Simulation summary

glassy SiC0.667 (2.417 g/cm3) was studied in r²SCAN+rVV10 (remark: a learned potential made the glass), where its harmonic heat capacity (500 K) equals 0.969 J/(g K) and its harmonic heat capacity (600 K) equals 1.02 J/(g K).
melt-quenched amorphous ZrCuAlTa (atomic ratio Zr:Cu:Al:Ta = 36:25:21:18) was studied in DFT (r2SCAN) (remark: a learned potential made the glass), where its density equals 8.070 g/cm³, its mean coordination equals 12.293, its mean bond length equals 2.932 Å and its formation energy equals -0.106 eV/atom.
amorphous Si85Al9Sr6 oxide was studied in r²SCAN+rVV10 (remark: a learned potential made the glass), where its electronic dielectric constant equals 2.24 and its static dielectric constant equals 4.78.
glassy B–Zn–Al–Ca–O (19.5 at.% B, 9.5 at.% Zn, 7.4 at.% Al, 6.9 at.% Ca and 56.7 at.% O) was studied in r²SCAN+rVV10 (remark: a learned potential made the glass), where its harmonic heat capacity (100 K) equals 0.288 J/(g K), its harmonic heat capacity (150 K) equals 0.425 J/(g K), its harmonic heat capacity (200 K) equals 0.537 J/(g K), its harmonic heat capacity (250 K) equals 0.629 J/(g K), its harmonic heat capacity (300 K) equals 0.704 J/(g K) and its harmonic heat capacity (400 K) equals 0.817 J/(g K).
glassy GeAsSe (atomic ratio Ge:As:Se = 11:11:78) was studied in r²SCAN+rVV10 (remark: a learned potential made the glass; this method failed its lab check; its conductivities tend to be low), where its Allen-Feldman thermal conductivity (600 K) equals 0.132 W/(m K).
glassy GeTeSe (atomic ratio Ge:Te:Se = 19:73:8) was studied in r²SCAN+rVV10 (remark: a learned potential made the glass; this method failed its lab check; its conductivities tend to be low), where its Allen-Feldman thermal conductivity (600 K) equals 0.121 W/(m K).
amorphous Zn53Sn47 oxide was studied in r²SCAN+rVV10 (remark: a learned potential made the glass; this method failed its lab check; its conductivities tend to be low), where its Allen-Feldman thermal conductivity (100 K) equals 0.453 W/(m K), its Allen-Feldman thermal conductivity (150 K) equals 0.600 W/(m K), its Allen-Feldman thermal conductivity (200 K) equals 0.701 W/(m K), its Allen-Feldman thermal conductivity (250 K) equals 0.770 W/(m K), its Allen-Feldman thermal conductivity (400 K) equals 0.878 W/(m K) and its Allen-Feldman thermal conductivity (500 K) equals 0.910 W/(m K).
Within r²SCAN+rVV10, glassy Si–Mg–O–N (33.5 at.% Si, 3.7 at.% Mg, 47.1 at.% O and 15.7 at.% N) (remark: a learned potential made the glass; this method failed its lab check; its conductivities tend to be low) is found to have a Allen-Feldman thermal conductivity (100 K) of 0.441 W/(m K), a Allen-Feldman thermal conductivity (150 K) of 0.645 W/(m K), a Allen-Feldman thermal conductivity (200 K) of 0.792 W/(m K), a Allen-Feldman thermal conductivity (250 K) of 0.899 W/(m K), a Allen-Feldman thermal conductivity (400 K) of 1.09 W/(m K) and a Allen-Feldman thermal conductivity (500 K) of 1.16 W/(m K).